DFT results

chlorine-terminated germanium (111) surface with one Cl on each topmost atom, recoil ejection of GeCl from the surface, one run with GeCl recoiling as a unit at an initial 5.81 eV along the outward normal, bound to the surface by 3 Ge–Ge bonds, its Ge starting 2.16 Å below the uppermost atom, 1.25 nm² supercell at 0 K by r2SCAN molecular dynamics → rise of the GeCl (at 181.24 fs) 3.55 Å, rise of the GeCl (at 221.42 fs) 4.05 Å, rise of the GeCl (at 261.61 fs) 4.50 Å